Simulation summary

(10-14) facet of MnCl2, reaction Mn* + TMEDA(g) → Mn(TMEDA)* (TMEDA = tetramethylethylenediamine) at a top Mn atom (originally bonded to 5 Cl), 1.58 nm² surface cell / rev-vdW-DF2//r2SCAN+rVV10 (remark: not checked against measurements) / reaction energy of ligand uptake -1.43 eV
the gas-phase dissociative electron attachment e⁻ + SeMe(CF3) → Se(CF3) + CH3⁻ / ωB97M-V//ωB97X-D3(BJ) (remark: not checked against measurements) / thermochemical reaction threshold ΔE(0 K) 2.75 eV
gaseous TiCl4(NMe3), name: tetrachloro(trimethylamine)titanium / ωB97X-D3(BJ) / Ti–Cl distance (center to ligand) 2.202 Å / interatomic distance d(Ti-N) 2.373 Å / Cl-Ti-Cl bond angle (min.) 95 deg / largest Cl–Ti–Cl bond angle 119 deg / smallest angle subtended at titanium by its chlorine and nitrogen neighbours 85 deg / largest angle subtended at Ti by Cl and N 180 deg
amorphous InGaZnO4 of low density (5.53 g/cm³), Zn atom (bonded to 4 O; 3.83 Å from the defect) at an O vacancy (charge 0; the missing O was bonded to 3 In; nearest metals In at 1.8 Å, In at 2.3 Å, In at 2.3 Å, Ga at 3.6 Å and Zn at 3.6 Å) / LAK on r2SCAN geometries (remark: such values missed their lab check; a learned potential made the glass) / C_Q (e²qQ/h) of ⁶⁷Zn 28.2 MHz
amorphous Ta2O5 with 4.7 OH per nm², tricarbonyl(trimethylenemethane)ruthenium adsorbed on a full inhibitor layer of trimethoxy(propyl)silane (bound by Si(nPr)(OMe)3 + H* → SiC5H13O2* + CH4O; 1.6 per nm²), less one molecule per cell,, 1.27 nm² cell, gas at 10 Pa / transition-state theory on rev-vdW-DF2//r2SCAN+rVV10 (remark: not checked against measurements; one patch of a glass that a learned potential made; the slab has a lower form; with estimated vibrations) / common logarithm of the fraction of sites occupied by the intact molecule at equilibrium at 250 °C, disregarding reactions -8.9
threefold-coordinated Si atom bonded to two Si and one O, close to the HfO2/Si(001) interface, depth 0.5 Å in the Si, upper (001) face against HfO2, interface 1 / HSE (remark: one site in one model) / total spin magnetic moment (q = 0) 1 μ_B / d(Si–O), shortest bond of the Si atom, q = 0 1.667 Å / Q(Si) from IAO analysis, charge state 0 0.51 e / peak single-atom spin from Hirshfeld population analysis, on Si, in the 0 charge state 0.56 μ_B
gaseous MnI2⁻, quintet, anion of: manganese diiodide / ωB97X-D3(BJ) / Hirshfeld charge of the manganese atom -0.12 e / partial charge per I atom (Hirshfeld) -0.44 e / Hirshfeld spin population on the Mn atom 3.91 / Hirshfeld spin on each I 0.05
Gd,Ga-codoped t-Hf0.5Zr0.5O2 (P42/nmc) with 3.12% Gd and 3.12% Ga on the cation sublattice and 1.56% of O sites vacant for charge compensation, unstressed, disorder represented by a single Hf15Zr15GdGaO63 quasirandom cell / r2SCAN+rVV10 / unit-cell volume per cation site 33.44 Å³
gaseous SnH2Me2, name: dihydridodimethyltin / B2GP-PLYP-D3(BJ)//ωB97X-D3(BJ) (remark: not checked against measurements) / vertical IP 10.08 eV / adiabatic ionization potential 9.10 eV
the reaction CO2* → CO* + O* on Mo(110) precovered with 10.7 O per nm², 1.12 nm² cell / harmonic transition-state theory on optB88-vdW//rev-vdW-DF2 (remark: the same calculation in rev-vdW-DF2 missed its lab check on clean surfaces' barriers; the layer has a lower arrangement that the search missed; any barrier to entering the layer is left out) / log10(sr) at 300 °C, with sr the reactive sticking coefficient without blocking by the layer -1.0
a-InGaZnO (In:Ga:Zn = 3:2:1), O atom (bonded to 2 Ga and 1 Zn at 1.85 to 1.97 Å), quenched structure 1, no defects / r²SCAN (remark: such values missed their lab check; a learned potential made the glass) / C_Q(¹⁷O) 3.70 MHz / EFG asymmetry parameter η 0.29
gaseous SiMe3(OEt), name: ethoxytrimethylsilane / ωB97X-D3(BJ) / largest angle subtended at Si by C and O 110 deg
α-cristobalite SiO2(101) with 4.9 F per nm², etch step (*O)SiF3 + HCl(g) → *OH + SiClF3(g) (HCl breaking the last Si-O back bond; once the site has reacted with 2 HF), 1.63 nm² cell / transition-state theory on HSE06-D3(BJ)//r2SCAN+rVV10 with a ωB97M-V cluster correction (remark: r2SCAN+rVV10 missed its lab check on barriers) / log10 of the forward rate per vacant site (s⁻¹) from the gas at a reactant partial pressure of 1 Torr and 25 °C -17.8 / log10 of the forward rate per vacant site (s⁻¹) from the gas at a reactant partial pressure of 1 Torr and 250 °C -9.4 / log10 of the forward rate per vacant site (s⁻¹) from the gas at a reactant partial pressure of 1 Torr and 600 °C -4.9 / log10 of the rate constant in s⁻¹ for reaction from the adsorbed state at 25 °C -11.9 / log10 of the rate constant in s⁻¹ for reaction from the adsorbed state at 250 °C -2.1
product complex of the gas-phase oxygen transfer Ir(acac)(CO)2 + N2O → IrO(acac)(CO)2 + N2, singlet; acac: acetylacetonate / PBE0-D3(BJ)//ωB97X-D3(BJ) (remark: not checked against measurements; spin-contaminated) / H(298 K) − ΣH(free reactants, 298 K) 111.4 kJ/mol
gas-phase dissociative ionization e⁻ + Ga(NHMe)3 → Ga(NHMe)2⁺ + NHMe + 2 e⁻ / B2GP-PLYP-D3(BJ)//ωB97X-D3(BJ) (remark: not checked against measurements) / thermochemical reaction threshold ΔE(0 K) 9.80 eV
gaseous TeCl(SMe), name: chloro(methanethiolato)tellurium / binary-encounter-Bethe (BEB) theory on Hartree-Fock orbitals with an ωB97M-V threshold (remark: not checked against measurements) / σ_max (total electron-impact ionization) 14.5 Å² / electron impact energy at maximum σ_ion 62 eV
wurtzite GaN in P63mc, O on N's site next to a vacancy of Ga, charge 0, spin 1, about Cs symmetry, nucleus: Ga with 4 N at 1.87 to 1.99 Å, 3.3 Å from the atom with the most spin, mean of 2 alike / PBEsol on HSE06 geometries (remark: the ground state is unsure) / nuclear quadrupole coupling constant (NQCC) of gallium-69 -20.7 MHz / local spin population from Voronoi analysis 0.001 electrons
OH-terminated amorphous Al2O3 (7.2 OH nm⁻²), reaction O-H* + Hf(MeCp)2Me2 → O-Hf(MeCp)2Me* + CH4 (Hf(MeCp)2Me2 = dimethylbis(methylcyclopentadienyl)hafnium), 2.22 nm² supercell / rev-vdW-DF2//r2SCAN+rVV10 (remark: r2SCAN+rVV10 missed its lab check on barriers; one patch of a glass that a learned potential made; the slab has a lower form) / ΔE‡ relative to the separated reactants -0.63 eV
P21/c monoclinic phase of ZrO2 with Ti dopants occupying 6.25% of cation sites, coherent with the (111) plane of the polar phase at +1% biaxial strain, in its own most stable orientation, one SQS supercell (Zr30Ti2O64) / r2SCAN+rVV10 / ECN(Ti) 6.1 / average length of bonds to Ti 2.022 Å / ECN(Zr) 6.7 / average length of bonds to Zr 2.133 Å / ECN(O) 3.3 / average length of bonds to O 2.121 Å
uncovered (111) face of rhodium, surface Rh atom (bonded to H and 9 Rh, and to C of the adsorbate; level with the adsorbate-free surface's top heavy atom) beside intact adsorbed Ta(NMe2)5, 1.01 nm⁻² coverage / r2SCAN ΔSCF on r2SCAN+rVV10 geometries (remark: its lab check passed, but had no case like this; at best metastable, as a reacted form is lower) / Rh 3d5/2 core-level binding energy relative to EF (calibrated against one experimental peak) 306.91 eV / EB(Rh 3d5/2) − EB(substrate Rh 3d5/2) -0.31 eV / initial-state Rh 3d5/2 chemical shift referenced to the substrate signal -0.39 eV / final-state component of the Rh 3d5/2 CLS (referenced to the substrate line) 0.08 eV
an isolated pair of neutral Mn and Ge atoms, lowest electronic state found / scalar-relativistic r2SCAN / highest occupied molecular orbital energy at a separation of 0.6 Å -5.18 eV / highest occupied molecular orbital energy at a separation of 0.7 Å -4.93 eV / highest occupied molecular orbital energy at a separation of 0.8 Å -4.34 eV / highest occupied molecular orbital energy at a separation of 0.9 Å -4.03 eV / highest occupied molecular orbital energy at a separation of 1 Å -3.97 eV / highest occupied molecular orbital energy at a separation of 1.1 Å -3.46 eV
TiPt8 in I4/mmm / HSE (remark: not checked against measurements; this method has a lower state, which isn't used) / areal ballistic conductance for transport normal to the (001) plane 0.999 ×10¹⁵ S/m² / areal ballistic conductance for transport normal to the (100) plane 0.923 ×10¹⁵ S/m² / areal ballistic conductance for transport normal to the (110) plane 0.911 ×10¹⁵ S/m² / areal ballistic conductance for transport normal to the (101) plane 1.00 ×10¹⁵ S/m² / areal ballistic conductance for transport normal to the (111) plane 0.996 ×10¹⁵ S/m² / direction-averaged specific Sharvin conductance 0.962 ×10¹⁵ S/m²
SiO2 on Si(111), Si atom (bonded to 3 O at 1.63 to 1.64 Å and 1 Si at 2.38 Å; 1.4 Å from the defect's centre; 2.4 Å into the amorphous SiO2 from the interface) at an O vacancy (charge 0; 2.2 Å into the amorphous SiO2 from the interface) in a stack / r2SCAN ΔSCF on HSE06 geometries (remark: atoms' shifts narrowly missed their lab check; one small model of the interface; the frozen core made Si's shifts 12% too large in test molecules) / Si 2p core-level shift relative to the same atom in the defect-free structure -0.77 eV
reaction Ir(EtCp)(cod)* → Ir(cod)* + (EtCp)* on Ir(111) precovered with 5.0 O per nm², 1.61 nm² cell, cod: 1,5-cyclooctadiene / RPBE//rev-vdW-DF2 (remark: the saddle is mainly another motion than the bond's breaking; the clean surface's value is doubtful) / transition-state energy relative to that on the clean surface, both referenced to the gas phase 0.15 eV
InTaS2 in No. 194, DFT-r2SCAN optimised crystal structure / r2SCAN with spin–orbit coupling (remark: without dispersion, so weakly bound layers or chains may lie too far apart) / resistivity–mean free path product for transport along a, constant-λ approximation 17.7 ×10⁻¹⁶ Ω m² / ρλ along the c axis at constant λ 46.4 ×10⁻¹⁶ Ω m² / constant-mean-free-path ρλ (harmonic mean over the three principal axes) 22.3 ×10⁻¹⁶ Ω m²
Cu_Rh at the Σ3 (111)[1-10] STGB in CsCl-type RhAl, 1 solute atom per 0.61 nm² / GGA-PBEsol (remark: not checked against measurements; the fracture surfaces are metastable) / ΔW_sep per solute atom (Rice-Wang), solute at the most stable site of either fracture surface, negative for embrittlement -1.16 eV
TaN(001)/a-HfO2/TaN(001) stack with 4.8 extra O atoms per nm², O atom (bonded to 1 Ta at 1.97 Å and 2 Hf at 2.02 to 2.32 Å; 2.1 Å into the amorphous HfO2 from the electrode's outer plane) in a stack / PBEsol ΔSCF on r2SCAN geometries (remark: atoms' shifts narrowly missed their lab check; one small model of the interface; the stack has a lower, rebuilt form; the shift's zero is unsure by a few tenths of an eV) / O 1s peak shift toward higher binding energy from the average position in a-HfO2 at 3 to 5.5 Å from the metal surface -0.35 eV / O 1s binding energy shift due to initial-state effects, relative to the mean over O atoms in the amorphous HfO2 lying 3 to 5.5 Å from the metal -0.02 eV / final-state part of the O 1s CLS (vs. a-HfO2 mean, 3–5.5 Å from the metal) -0.33 eV
hydrogen-terminated Si(110) surface, neutral Al atom on Si's site, 1.25 nm² supercell / HSE06-D3(BJ)//r2SCAN+rVV10 (remark: its electronic state is in doubt; its k-points omit Γ, so the gap may be too wide) / calculated gap of the thin slab with its surface states (with Al in the sixth atomic layer) 0.13 eV / highest occupied level of the slab (with Al in the sixth atomic layer, relative to vacuum) -5.10 eV / lowest unoccupied level of the slab (with Al in the sixth atomic layer, relative to vacuum) -4.97 eV
β-Si3N4 in No. 176, Au_{Si}, total magnetic moment 0 μB for q = -1 and 1 μB for q = -2, metastable configuration at q = -2 / HISS (remark: the spin is unsure; a lower electronic state was found; such values missed their lab check) / reorganisation energy λ for q = -1, starting at the q = -2 equilibrium geometry 0.92 eV / S (q = -1, from the q = -2 geometry) 38 / effective harmonic phonon energy of the q = -1 potential energy curve in the -1/-2 configuration coordinate diagram 20 meV / reorganisation energy λ for q = -2, starting at the q = -1 equilibrium geometry 0.80 eV / S (q = -2, from the q = -1 geometry) 35 / effective harmonic phonon energy of the q = -2 potential energy curve in the -1/-2 configuration coordinate diagram 18 meV
wurtzite Ga0.75Sc0.25N with 2.08% In on the cation sublattice, unstressed, disorder represented by a single Ga35Sc12InN48 quasirandom cell / r²SCAN (remark: not checked against measurements) / stiffened longitudinal acoustic velocity along c 7.30 km/s
amorphous Al2O3 capped with amorphous ZrO2, O atom (bonded to 1 Al at 1.86 Å and 2 Zr at 2.05 to 2.13 Å; 2.9 Å from the defect's centre; 1.6 Å into the amorphous ZrO2 from the interface) at an O vacancy (charge +1; spin moment 1 μB; 3.1 Å into the amorphous ZrO2 from the interface) in a stack / HSE06 ΔSCF (remark: atoms' shifts narrowly missed their lab check; one small model of the interface; the mean of any spin-split line; includes a wider rearrangement of the stack) / EB − ⟨EB⟩ for O 1s (average taken inside the amorphous ZrO2 without the defect) 0.96 eV
wurtzite GaN with Mg on 8.33% of the cation sites and Ti on 8.33% of the cation sites, (0001) film at 0% biaxial strain, one quasi-random Ga40Mg4Ti4N48 cell, single domain / GGA-PBEsol (remark: the same calculation in r2SCAN+rVV10 missed its lab check) / effective thin-film piezoelectric coefficient d33,f (substrate-clamped, along the surface normal) 3.02 pm/V